Simulation summary

According to r2SCAN, H6 Sr2 Zn1 (space group P-3m1) has a r2SCAN band gap before spin-orbit correction of 1.52 eV.
According to r2SCAN, In1 Na1 Rb2 Sb2 (space group Ibam) has a r2SCAN band gap before spin-orbit correction of 1.06 eV.
When TaN (ε, hexagonal B35) is measured, the band gap is 0 eV (a metal, no gap). At the r2SCAN level, tantalum nitride (TaN) (space group I4₁md) shows a r2SCAN band gap before spin-orbit correction of 0.75 eV.
According to r2SCAN, Ba1 H4 Rb2 (space group I-42d) has a r2SCAN band gap before spin-orbit correction of 3.24 eV.
At the r2SCAN level, TlPCl3 (space group P-1) shows a r2SCAN band gap before spin-orbit correction of 1.47 eV.
At the r2SCAN level, Al4 S7 Sn1 (space group Pc) shows a r2SCAN band gap before spin-orbit correction of 3.23 eV.
According to r2SCAN, Mg3Si2O5(OH)4 (space group P31m) has a r2SCAN band gap before spin-orbit correction of 5.09 eV.
According to r2SCAN, Re2 S3 Se1 (space group P-1) has a r2SCAN band gap before spin-orbit correction of 1.15 eV.
According to r2SCAN, Al1 Sc3 Se6 (space group Cmc2₁) has a r2SCAN band gap before spin-orbit correction of 1.58 eV.
At the r2SCAN level, Ca1 Ge1 Sn2 Te4 (space group P2/m) shows a r2SCAN band gap before spin-orbit correction of 0.32 eV.
At the r2SCAN level, As2 In1 O7 Tl1 (space group P-1) shows a r2SCAN band gap before spin-orbit correction of 3.87 eV.
At the r2SCAN level, CuAuIn2S4 (space group Fmm2) shows a r2SCAN band gap before spin-orbit correction of 0.96 eV.